Calculated properties

[DFT (PBEsol)] KAgSe (P4/nmm): net magnetic moment = 0.00 μB per atom
[DFT (r2SCAN)] Cu4B4S7 (C2): net magnetic moment = 0.00 μB per atom
[r2SCAN+U] PdMoF8 (Ima2): net magnetic moment = 0.00 μB per atom
[DFT (PBE)] Zr2SiO6 (C2/c): net magnetic moment = 0.00 μB per atom
[DFT (r2SCAN)] Co5ZnAl4 (C2/m): net magnetic moment = 0.00 μB per atom
[DFT (PBE)] Li4In3I13 (P-43m): net magnetic moment = 0.00 μB per atom
[r2SCAN+rVV10] Rb2NaNiCl6 (Fm-3m): net magnetic moment = 0.10 μB per atom
[r2SCAN+U] Cd2FeO4 (P2_1/c): net magnetic moment = 0.00 μB per atom